DFT results

DFT (PBEsol) run on orthorhombic ZnCu2SiS4, rhenium-for-silicon substitution (ReSi), 1 in every 4 substituted finished: total magnetic moment per cell = 1 μ_B, maximum local spin moment = 0.433 μ_B
DFT (PBEsol) run on ringwoodite (Mg2SiO4), molybdenum-for-silicon substitution (MoSi), 1 in every 8 substituted finished: total magnetic moment per cell = 2 μ_B, maximum local spin moment = 1.099 μ_B
EV93 run on LaSF (P63/mmc, hexagonal), neutral fluorine vacancy (VF), periodic cell with 24 atoms finished: total magnetic moment per cell = 0.942 μ_B, maximum local spin moment = 0.114 μ_B
vdW-DF-cx run on SnTiBa2O6 (Fm-3m, cubic), neutral copper at an interstitial site (Cu_i), periodic cell with 30 atoms (remark: doubtful: the moment doesn't fit the electron count, so bands are partly filled on this k-mesh) finished: total magnetic moment per cell = 0.755 μ_B, maximum local spin moment = 0.217 μ_B
r2SCAN meta-GGA run on Cs2Li2TiO4 (P-1), As substituting for O (site 2 of 4), 1 in 16 finished: total magnetic moment per cell = 1 μ_B, maximum local spin moment = 0.448 μ_B
EV93 run on MgCd2Zn3Te6 (Cm), neutral Cd vacancy (site 1 of 2), 36-atom cell (remark: doubtful: the moment doesn't fit the electron count, so bands are partly filled on this k-mesh) finished: total magnetic moment per cell = 1.235 μ_B, maximum local spin moment = 0.149 μ_B
r2SCAN+rVV10 run on Al3Ga3ScN7 (Cm, monoclinic), cadmium-for-aluminum substitution (CdAl) (site 2 of 3), 1 in every 9 substituted finished: total magnetic moment per cell = 1 μ_B, maximum local spin moment = 0.426 μ_B
r2SCAN meta-GGA run on LaGe2NbO8 (I-4, tetragonal), strontium-for-lanthanum substitution (SrLa), 1 in every 4 substituted (remark: doubtful: the moment doesn't fit the electron count, so bands are partly filled on this k-mesh) finished: total magnetic moment per cell = 0.543 μ_B, maximum local spin moment = 0.034 μ_B
r2SCAN meta-GGA run on CuRbO (I4/mmm, tetragonal), radium-for-rubidium substitution (RaRb), 1 in every 12 substituted (remark: doubtful) finished: total magnetic moment per cell = 0.333 μ_B, maximum local spin moment = 0.007 μ_B
r2SCAN+rVV10 run on galena (PbS), antimony-for-sulfur substitution (SbS), Sb doping level: 6.25% (remark: doubtful) finished: total magnetic moment per cell = 0.111 μ_B, maximum local spin moment = 0.036 μ_B
r2SCAN+D4 run on KLiS (P63/mmc), Bi substituting for S, 1 in 8 finished: total magnetic moment per cell = 1 μ_B, maximum local spin moment = 0.332 μ_B
HSE06 hybrid DFT run on Zn2Ba3P4 (C2/m, monoclinic), indium-for-zinc substitution (InZn), 1 in every 8 substituted (remark: doubtful) finished: total magnetic moment per cell = 0.000 μ_B, maximum local spin moment = 0.000 μ_B
DFT (PBEsol) run on CuFe2Hf3 (P4/mmm, tetragonal), nickel-for-iron substitution (NiFe), 1 in every 8 substituted (remark: doubtful) finished: total magnetic moment per cell = 0.292 μ_B, maximum local spin moment = 0.258 μ_B
DFT (PBEsol) run on low cristobalite (SiO2), iridium-for-silicon substitution (IrSi), 1 in every 8 substituted finished: total magnetic moment per cell = 3 μ_B, maximum local spin moment = 1.360 μ_B
DFT (PBEsol) run on FeSr4SbO8 (Cmmm, orthorhombic), neutral strontium vacancy (VSr) (site 2 of 2), periodic cell with 28 atoms (remark: not the ground state; doubtful: the moment doesn't fit the electron count, so bands are partly filled on this k-mesh) finished: total magnetic moment per cell = 7.778 μ_B, maximum local spin moment = 2.932 μ_B
HSE03 run on CrZnSnSe4 (Imma, orthorhombic), gold-for-tin substitution (AuSn), 1 in every 4 substituted finished: total magnetic moment per cell = 10.94 μ_B, maximum local spin moment = 3.188 μ_B
r2SCAN+D3(BJ) run on VTiTaO6 (P42nm), neutral Ti-on-V antisite, 36-atom cell finished: total magnetic moment per cell = 7 μ_B, maximum local spin moment = 1.765 μ_B
optB86b-vdW run on HgCdMgS3 (Cm, monoclinic), neutral mercury vacancy (VHg) (site 2 of 2), periodic cell with 24 atoms (remark: doubtful: the moment doesn't fit the electron count, so bands are partly filled on this k-mesh) finished: total magnetic moment per cell = 1.447 μ_B, maximum local spin moment = 0.264 μ_B
r2SCAN meta-GGA run on TiZnN2 (I-42d, tetragonal), carbon-for-nitrogen substitution (CN), 1 in every 16 substituted finished: total magnetic moment per cell = 1 μ_B, maximum local spin moment = 0.388 μ_B
DFT (PBEsol) run on Al4Ni2PtCo (P4mm, tetragonal), manganese-for-cobalt substitution (MnCo), 1 in every 4 substituted (remark: doubtful) finished: total magnetic moment per cell = 0.000 μ_B, maximum local spin moment = 0.000 μ_B
DFT (PBEsol) run on Mg4CdZn3O8 (Pm), neutral Mg vacancy (site 2 of 4), 32-atom cell finished: total magnetic moment per cell = 2 μ_B, maximum local spin moment = 0.361 μ_B
r2SCAN meta-GGA run on BaCu2O2 (I41/amd), Pb substituting for Cu, 1 in 12 (remark: doubtful) finished: total magnetic moment per cell = 0.333 μ_B, maximum local spin moment = 0.050 μ_B
HSE06 hybrid DFT run on IrFeO4 (I41md, tetragonal), neutral iron vacancy (VFe), periodic cell with 24 atoms (remark: doubtful: a label or description may not fit the structure that was computed) finished: total magnetic moment per cell = 2 μ_B, maximum local spin moment = 2.110 μ_B
r2SCAN meta-GGA run on Cu2SrO2 (I41/amd, tetragonal), platinum-for-copper substitution (PtCu), 1 in every 12 substituted finished: total magnetic moment per cell = 1 μ_B, maximum local spin moment = 0.216 μ_B
LDA+U run on MnMgRb2F6 (Fm-3m, cubic), gold-for-magnesium substitution (AuMg), 1 in every 4 substituted finished: total magnetic moment per cell = 19 μ_B, maximum local spin moment = 4.547 μ_B
DD-r2SCANH run on ThBaK2S4 (P2/m, monoclinic), bromine-for-sulfur substitution (BrS) (next to 2 Ba, 3 K and 1 Th), 1 in every 16 substituted (remark: doubtful) finished: total magnetic moment per cell = 0.000 μ_B, maximum local spin moment = 0.000 μ_B
DFT (PBEsol) run on Sr3SeF3 (R-3), neutral F vacancy, 28-atom cell finished: total magnetic moment per cell = 1 μ_B, maximum local spin moment = 0.021 μ_B
PBEsol+D3(BJ) run on Cu3PS2Se2 (Pmn21), Bi substituting for Se (site 1 of 2), 1 in 8 (remark: doubtful: the moment doesn't fit the electron count, so bands are partly filled on this k-mesh) finished: total magnetic moment per cell = 0.776 μ_B, maximum local spin moment = 0.267 μ_B
r2SCAN meta-GGA run on half-Heusler PtTiGe, magnesium-for-germanium substitution (MgGe), 1 in every 8 substituted finished: total magnetic moment per cell = 2 μ_B, maximum local spin moment = 0.629 μ_B
DFT-LDA run on rhombohedral PbCs4Br6, gallium-for-lead substitution (GaPb), 1 in every 4 substituted finished: total magnetic moment per cell = 1 μ_B, maximum local spin moment = 0.436 μ_B
HLE16 run on PdK2O2 (Cmc21, orthorhombic), barium-for-potassium substitution (BaK) (18-fold site), 1 in every 12 substituted finished: total magnetic moment per cell = 1.001 μ_B, maximum local spin moment = 0.249 μ_B
DFT-LDA run on YLaNa2Se4 (P2/m, monoclinic), arsenic-for-selenium substitution (AsSe) (next to 1 La, 3 Na and 2 Y), 1 in every 16 substituted finished: total magnetic moment per cell = 1 μ_B, maximum local spin moment = 0.618 μ_B